Simulation summary

[r2SCAN+rVV10 shifted to the HSE06 gap] CuGaTeSe [Cc]: refractive index at 589 nm normal to the bc plane = 3.55, nb(589 nm) = 3.60, c-axis refractive index at 589 nm = 3.72
[r2SCAN shifted to the HSE06 gap] tetragonal LiNaS [#129]: refractive index perpendicular to the c axis at 589 nm = 1.99, c-axis refractive index at 589 nm = 2.01